Simulation summary

[DFT-HSE06] beta-silicon nitride, oxygen–phosphorus defect pair (O_i–P_Si), overall spin moment 0 μB when the defect charge is +1, 1 μB when it is 0, metastable arrangement when it is +1 (remark: it has rearranged away from the named sites; the pair isn't bound at some charges; one vibration describes it poorly; such values missed their lab check): effective vibrational quantum ħΩ at charge +1 along the generalized coordinate Q between charge states +1 and 0 = 87 meV, mean number of phonons emitted (Huang–Rhys factor) on relaxing in charge state 0 from the charge +1 geometry = 100, effective vibrational quantum ħΩ at charge 0 along the generalized coordinate Q between charge states +1 and 0 = 38 meV
[HSE06-D3(BJ)//r²SCAN+rVV10 with a ωB97M-V cluster correction] α-cristobalite SiO2(101) with a single-silanol surface concentration of 4.9 × 10¹⁴ cm⁻², reaction O-InMe2* + H2O2 → O-InMe(OMe)* + H2O (oxidant's insertion; following O-H* + InMe3 → O-InMe2* + CH4; the grafted In is bonded to one O and one OH of the surface), simulation box cross-sectional area: 1.63 nm2 (remark: not checked against measurements; a higher saddle may lie on the way; other bonds change too): barrier height ΔE‡ referenced to the adsorbed reactant state = 1.58 eV, relative energy of the TS (separated reactants = 0) = 0.72 eV, backward barrier from an intermediate = 5.07 eV
[DFT-r2SCAN] amorphous Ga-Zn oxide (Ga:Zn = 5:1), Zn atom (bonded to 4 O; 3.64 Å from the defect) at an O vacancy (charge 0; the missing O was bonded to 2 Ga and 1 Zn; nearest metals Ga at 1.2 Å, Ga at 1.6 Å, Zn at 2.5 Å, Ga at 3.1 Å and Ga at 3.3 Å) (remark: not checked against measurements; a learned potential made the glass; with the core hole its sign may differ): initial-state contribution to the Zn 1s binding energy shift from the average over Zn atoms in the defect-free film = 0.02 eV, initial-state Zn 1s core-level binding energy shift relative to the same atom in the defect-free structure = -0.32 eV
[DFT-HSE06] zinc-blende ZnS (space group F-43m), interstitial W (remark: a lower state may be missing; spin-orbit coupling matters here, and is left out; less sure for a partly filled d or f shell; the host's gap may be too narrow; this method missed its lab check): acceptor ionization energy (0/1−) = 3.25 eV, (0/1−) defect level below the bottom of the conduction band = 0.13 eV
[harmonic transition-state theory on rev-vdW-DF2] elementary step N2O* → NO* + N* on O-covered Rh(111) with 9.9 preadsorbed O atoms per nm², slab area 1.01 × 10⁻¹⁴ cm² per cell (remark: this method missed its lab check on clean surfaces' barriers; the barrier may be far too high, as the path may not begin at the reactant's lowest pose; the layer rearranges into a higher form than its reference, and a lower one may exist; the search may have missed a lower arrangement of the layer; the saddle is mainly another motion than the bond's breaking): base-10 logarithm of the forward reaction rate constant in s⁻¹ at 200 °C = -4.4, base-10 logarithm of the forward reaction rate constant in s⁻¹ at 300 °C = -1.8, base-10 logarithm of the forward reaction rate constant in s⁻¹ at 400 °C = 0.1, base-10 logarithm of the reaction probability per incident gas molecule at 300 °C, if not blocked by the layer = -14.2
[HSE06 on r²SCAN geometries] In-Ga-Zn oxide (amorphous, 2:1:3 metal atomic ratio), Zn atom (bonded to 4 O at 1.94 to 2.17 Å), quenched, defect-free, sample ID 7 (remark: such values missed their lab check; a learned potential made the glass): ⁶⁷Zn quadrupole coupling constant (C_Q) = 31.2 MHz
[DFT-HSE06] V_O–H pair near the amorphous Al2O3/β-Ga2O3(-201) heterointerface, a-Al2O3 side of interface 2, d = 0.7 Å (remark: one site in one model; a lower structure may be missing; the passivant doesn't stay bonded at the defect; its depth differs with its charge; not checked against measurements): binding energy (positive if bound) relative to a free H atom (Fermi level at the VBM of β-Ga2O3) = 6.43 eV, binding energy (positive if bound) relative to a free H atom (Fermi level at mid-gap of β-Ga2O3) = 4.33 eV
[r²SCAN on HSE06 geometries] aluminum nitride, tungsten replacing aluminum (WAl), charge -1, spin 2, about Cs symmetry, nucleus: N with 3 Al at 1.83 to 1.86 Å and 1 W at 2.16 Å, 2.16 Å from the atom with the most spin, mean of 2 alike (remark: sensitive to the k-mesh): N↑ − N↓ in the atom's Voronoi cell = 0.165 electrons
[r²SCAN ΔSCF] amorphous indium zinc oxide with an atomic In:Zn ratio of 5:1, O atom (neighbours In at 2.05 Å (which has 5 O), In at 2.08 Å (5 O), In at 2.09 Å (5 O)), quenched, defect-free, sample ID 4 (remark: not checked against measurements; a learned potential made the glass): ΔBE(O 1s) relative to the O mean in the defect-free film = 0.24 eV
[binary-encounter-Bethe (BEB) theory on G0W0 levels//ωB97X-D3(BJ)] gaseous ZnCl(NEt2), name: chloro(diethylamido)zinc (remark: not checked against measurements): 10 eV total electron ionisation (EI) cross-section = 0.306 Å², 12 eV total electron ionisation (EI) cross-section = 0.797 Å², 15 eV total electron ionisation (EI) cross-section = 2.83 Å², 20 eV total electron ionisation (EI) cross-section = 7.09 Å², 30 eV total electron ionisation (EI) cross-section = 13.4 Å², 50 eV total electron ionisation (EI) cross-section = 18.7 Å²
[DD-PBE0 on r²SCAN geometries] additional calcium atom in an amorphous SiOCN matrix containing 11% hydrogen, charge state +2, EF at midgap, averaged over the lowest-energy site of each cell (remark: not checked against measurements; the glass is a bond-switching model): incorporation energy relative to an isolated Ca atom = -3.51 eV
[ωB97X-D3(BJ)] complex of TaH4(CH3O) with AlH2(CH3O) formed when TaH3(CH3O)2 and AlH3 exchange ligands in the gas phase, S = 0: length of the Ta–O bond that is cleaved in the reaction = 2.05 Å, Mayer bond order of the Ta–O bond broken in the reaction = 0.61, length of the Al–H bond that is cleaved in the reaction = 1.68 Å, Mayer bond order of the Al–H bond broken in the reaction = 0.57, Ta-H internuclear distance for the bond formed in going from reactants to products = 2.00 Å, tantalum-hydrogen bond order from Mayer analysis for the bond that the reaction forms = 0.37
[LAK ΔSCF on r²SCAN geometries] amorphous SiO2 between Ru(0001) electrodes with 1.1 more O per nm², Ru atom (bonded to 1 Si at 2.50 Å and 11 Ru at 2.61 to 2.76 Å; bonded to the added Si; 2.1 Å into the electrode from the electrode's outer plane) at Si on Ru's site (in the electrode's outer plane) in a stack (remark: atoms' shifts narrowly missed their lab check; one small model of the interface): Ru 3d core-level shift (CLS) referenced to the same atom in the defect-free cell = -0.22 eV
[HSE06 on r²SCAN geometries] amorphous gallium zinc oxide with an atomic Ga:Zn ratio of 1:1, O atom (bonded to 2 Ga and 1 Zn; 2.83 Å from the defect) at an O vacancy holding one H (charge +1; as H on metal; the missing O was bonded to 2 Ga and 1 Zn; nearest metals Ga at 1.8 Å, Zn at 2.0 Å, Ga at 2.8 Å, Ga at 3.5 Å and Ga at 3.6 Å) (remark: such values missed their lab check; a learned potential made the glass): C_Q (e²qQ/h) of ¹⁷O = 5.27 MHz
[PBEsol on HSE06 geometries] zinc-blende SiGe (space group F-43m), manganese replacing silicon (MnSi), an ordered alloy, charge 0, spin 3/2, about C3v symmetry, nucleus: Ge with 3 Si at 2.38 Å and 1 Mn at 2.45 Å, 2.45 Å from the atom with the most spin (remark: may be spin-contaminated; sensitive to the k-mesh; rough, as it's sensitive to the k-mesh; the isotropic part lacks core polarization): a_iso(⁷³Ge) = 4.78 MHz, ⁷³Ge axial hyperfine parameter b (defined by A∥ = a + 2b) = -0.65 MHz
[DFT-PBEsol] rutile SnO2 (space group P42/mnm), interstitial He, in the lowest form on its migration path (remark: not checked against measurements): minimum principal component of the elastic dipole tensor for q = 0 (positive = expansive) = 0.8 eV, second-largest principal component of the elastic dipole tensor for charge state 0 (positive if the defect expands the lattice) = 0.9 eV, highest principal component of the elastic dipole tensor, P_max (charge state 0, positive for expansion of the host) = 5.7 eV
[PBEsol + defect scattering theory] yttrium monosilicide (space group Cmcm), substitutional Cl (Cl_Y) in the off-centre configuration (remark: not checked against measurements): orientationally averaged specific residual resistivity (dilute limit) = 83.9 μΩ cm per at.%
[DD-RSH-CAM] ZnMgSe2 (space group P-4m2), platinum replacing magnesium (PtMg), ordered phase of the alloy: zero-phonon line energy E_ZPL for capture of a hole by the defect with charge -1 = 2.35 eV, relaxation energy for hole capture in charge state -1 = 0.92 eV, mean phonon energy ħω for hole capture at q = -1 = 17 meV, lower bound on the HR factor for hole capture at charge -1 = 54.0, classical activation energy for non-radiative capture of a hole by the defect with charge -1 = 0.56 eV, photoluminescence peak energy for radiative recombination of a valence-band hole with the defect in charge state -1 = 1.44 eV
[r²SCAN+rVV10] cerium-doped HfO2 in the polar Pca2_1 phase, Ce on 6.25% of cation sites, on a (001) polar-phase template at +1% epitaxial strain, in its own energetically favored orientation, one Hf30Ce2O64 quasirandom configuration (remark: not checked against measurements): relative energy with respect to the ferroelectric Pca2_1 film = -4.9 meV per formula unit
[r²SCAN + harmonic transition-state theory] WN (space group Pm-3m), Br migration by the interstitial mechanism, at rest Br takes a site of N and pushes that atom out, under 1 bar of Br2, as if the solution stayed dilute and no compound formed (remark: not checked against measurements; the lowest interstitial has a host atom off its site, which may take a high barrier to reach; in the undisturbed crystal it would dissolve less, bind to vacancies much more strongly and perhaps move faster; the small cell strains the interstitial, raising its energy; one saddle of the network is mostly a move of host atoms, with an assumed prefactor; a lower path may have been missed): common logarithm of the permeability coefficient in atoms per metre per second at 100 °C = -125.0, common logarithm of the permeability coefficient in atoms per metre per second at 400 °C = -61.9, common logarithm of the permeability coefficient in atoms per metre per second at 800 °C = -32.6
[PBEsol ΔSCF on r²SCAN geometries] 2H-molybdenum(IV) sulfide, tungsten–oxygen defect pair (WMo–OS), 2H polytype, at the measured lattice, charge 0, atom: Mo with 1 O at 2.08 Å and 5 S at 2.39 to 2.41 Å, 2.1 Å from the defect (remark: such values missed their lab check, which had only other elements): Mo 3d core-electron binding energy shift (ΔCEBE) relative to the pristine lattice = 0.21 eV
[HSE06 on r²SCAN geometries] In-Ga-Zn oxide (amorphous, 3:1:1 metal atomic ratio), Ga atom (bonded to 4 O at 1.83 to 1.91 Å), quenched, defect-free, sample ID 5 (remark: such values missed their lab check; a learned potential made the glass): quadrupole interaction constant C_Q of the ⁷¹Ga nucleus = -18.1 MHz
[HSE06 on r²SCAN+rVV10 geometries] non-polar orthorhombic (Pbcn) Hf0.5Zr0.5O2 with Mg on 6.25% of the cation sites and W on 6.25% of the cation sites, stress-free, one quasi-random Hf14Zr14Mg2W2O64 cell (remark: not checked against measurements): relative energy (polar Pca2_1 phase = 0) = -9.1 meV per formula unit
[harmonic transition-state theory on rev-vdW-DF2] dissociation of adsorbed HCHO into adsorbed HCO and H on (CH3)3CN-precovered Mo(110) (2.9 (CH3)3CN per nm²), slab area 1.75 × 10⁻¹⁴ cm² per cell (remark: this method missed its lab check on clean surfaces' barriers; any barrier to entering the layer is left out): base-10 logarithm of the reaction probability per incident gas molecule at 300 °C, if not blocked by the layer = 0.0